Calculated properties

Formula & System & Theory & Remark & Ground-state Si partial charge from intrinsic atomic orbitals [e] \\
\hline
slab of GaN with Si3N4-covered polar faces & Si atom (bonded to 4 N at 1.77 to 1.91 Å; 3.5 Å from the defect's centre; 1.4 Å into the amorphous Si3N4 from the interface at the N face (000-1) of GaN) at interstitial H (charge +1; 0.2 Å into the amorphous Si3N4 from the interface at the N face (000-1) of GaN) in a stack & HSE06 & one small model of the interface & 1.44 \\
4H-SiC(1-100)/SiO2 interface structure & Si atom (bonded to 4 O at 1.58 to 1.81 Å; 3.9 Å from the defect's centre; 3.0 Å into the amorphous SiO2 from the interface) at an O vacancy (charge +1; spin moment 1 μB; 4.6 Å into the amorphous SiO2 from the interface) in a stack & HSE06 & one small model of the interface; atoms move off their sites & 1.83 \\